Within VASP (PBEsol with hybrid band edges), Ge, doped with 10^18 cm⁻³ Ga, grown at 800 °C (remark: an upper limit) is found to have a log10 of the compensating charge concentration in cm⁻³ of 12. Within VASP (PBEsol), WS2, doped with 10^15.6 cm⁻³ P, grown at 900 °C with anion share 0 (remark: an upper limit) is found to have a log10 of the compensating charge concentration in cm⁻³ of 12. Within HSE06 defect energies with PBEsol corrections, Cu2O:Na (N_Na = 10^18 cm⁻³, T_growth = 600 °C, anion share = 0.4) (remark: an upper limit) is found to have a log10 of the compensating charge concentration in cm⁻³ of 12. WSe2:Nb (N_Nb = 10^20.7 cm⁻³, T_growth = 900 °C, anion share = 0.5) was studied in VASP (PBEsol with hybrid band edges) (remark: an upper limit), where its log10 of the compensating charge concentration in cm⁻³ equals 12. SnSe:Na (N_Na = 10^19.6 cm⁻³, T_growth = 300 °C, anion share = 1) was studied in VASP (PBEsol) (remark: an upper limit), where its log10 of the compensating charge concentration in cm⁻³ equals 12. SnS:Na (N_Na = 10^19.08 cm⁻³, T_growth = 310 °C, anion share = 1) was studied in our DFT code (r2SCAN) (remark: an upper limit), where its log10 of the compensating charge concentration in cm⁻³ equals 12. Within our DFT code (r2SCAN), SiC (polytype 4H, dopant Al, dopant concentration 10^18.4/cm³, growth temp. 1600 °C, anion share 1) (remark: an upper limit) is found to have a log10 of the compensating charge concentration in cm⁻³ of 12. GaSb, doped with 10^19.3 cm⁻³ Zn, grown at 500 °C with anion share 0.55 was studied in our DFT code (r2SCAN) (remark: an upper limit), where its log10 of the compensating charge concentration in cm⁻³ equals 12.